Calculated properties

Compound, Symmetry, System, Method, Remark, Substitution energy [eV]
roquesite (CuInS2), -, "In-site Se, 1 out of 8", PET-OMat-S (machine-learned potential), -, 2.8
Ni6AuIn4Bi, P-6m2, "In-site Cd (site 2 of 3), 1 out of 12", PBEsol, -, 0.6
Hf2TaMoSi2, Pmc21, "Zr substituting for Ta, 1 in 4", HSE06, -, 0.5
Al3As2Sb, P1, "Al-site Ge (site 4 of 6), 1 out of 12", PBEsol, -, 1.2
Pt2AgSe4, I41/amd, "Pt-site Sb, 1 out of 8", r2SCAN, -, 1.0
tetragonal LaVO4, I41/amd, "La-site Ta, 1 out of 6", HSE06, -, 4.6
Nb6C3N, R3, "Ge substituting for C (site 1 of 3), 1 in 12", r2SCAN, -, 3.5
Sn2OF5, C2/m, "O-site Br, 1 out of 4", SOGGA, doubtful: it includes the strain energy of another functional's geometry, 3.8
Rb2NaAsF6, Fm-3m, "Na-site Cd, 1 out of 4", r2SCAN+rVV10, -, 4.3
HfTiTa2Ge2, I4mm, "Ta-site Sc, 1 out of 10", PBEsol, -, 0.3
Au6Sn2Bi, C2/c, "Bi-site Mn, 1 out of 4", r2SCAN, -, -0.6
HfSn2Se6, R-3, "Se-site Te, 1 out of 24", r2SCAN+rVV10, -, 0.6
MgB4, Pnma, "B-site Br (5-fold site), 1 out of 32", PET-OMAD-S (machine-learned potential), -, 5.2
TiAl2, Cmmm, "Ti-site Ru, 1 out of 12", r2SCAN, -, 0.4
ScAuSnS2Se, Cmcm, "Se-site Cl, 1 out of 6", SevenNet-0 (machine-learned potential), -, -0.8
γ-Ti3O5, C2/c, "Cr substituting for Ti (site 2 of 2), 1 in 12", PBEsol, doubtful, 2.6
TiPdSi, Pnma, "Ti-site Mg, 1 out of 8", PET-OMat-S (machine-learned potential), -, 1.1
Fe5Al6, C2/m, "Ru substituting for Fe (8-fold site), 1 in 15", PBEsol, -, -0.5
PbCdSeTe, P1, "Pb-site Sn (next to 3 Se), 1 out of 9", rVV10, -, 0.0
Ba3Au2Zn2P4, P-3m1, "Zn-site Hg, 1 out of 8", optPBE-vdW, doubtful: it includes the strain energy of another functional's geometry, 0.8
CuSe, Cmcm, "Se-site I (4-fold site), 1 out of 18", HSE06, -, 0.3
TiCo4Cu, F-43m, "Cu-site Pt, 1 out of 4", r2SCAN, doubtful: it includes the strain energy of another functional's geometry, -1.4
Ta4MoS3Se7, Cm, "S-site Sb (site 1 of 3), 1 out of 9", SevenNet-l3i5 (machine-learned potential), doubtful: it includes the strain energy of another functional's geometry, 1.4
Ta3V2CN4, P-6m2, "Ta-site Ti (site 1 of 2), 1 out of 12", r2SCAN+D3(BJ), -, -0.4